Calculated properties

Compound	Space group	System	Theory	Remark	Result
tetragonal PrMn2Ge2(100) slab	#139	slab thickness = 3.9 Å	GGA-PBEsol	-	largest spin moment on one atom 2.767 μB
CuScY	P4/nmm, No. 129	-	GAM	doubtful: it includes the strain energy of another functional's geometry	energy of formation 0.06 eV per atom
MgSnBi2	I-42d	(110) surface, 11.9 Å film	GGA-PBEsol	-	surface energy 0.39 J/m²
SnInAg$_{14}$	P4/mmm, No. 123	neutral Ar at an interstitial site ($\mathrm{Ar_{i}}$), 32-atom simulation cell, with respect to the elemental phases	SevenNet-0 (machine-learned potential)	doubtful	defect formation energy 2.52 eV
Bi$_{2}$Sb$_{2}$Se$_{3}$Te$_{3}$	-	substitutional As impurity at the Se site ($\mathrm{As_{Se}}$) (3-fold site) in a sheet, sublattice concentration 1/6	GGA-PBEsol	-	substitution energy 1.28 eV
AuAsO4	C2/c	-	GGA-PBEsol	doubtful: it relaxed to a cell whose proportions differ from the given one's by over 8%	energy of formation -0.78 eV per atom
TaW2Mo2	R-3m	-	GGA-PBEsol	-	energy of formation -0.07 eV per atom
hcp Co	P6$_{3}$/mmc, No. 194	Ga at a substitutional site ($\mathrm{Ga_{Co}}$), sublattice concentration 1/36	r²SCAN	-	density of states within about 0.4 eV of the Fermi level 0.846 states/eV per atom; spin polarisation near the Fermi level -66.67 %; largest spin moment on one atom 1.847 μB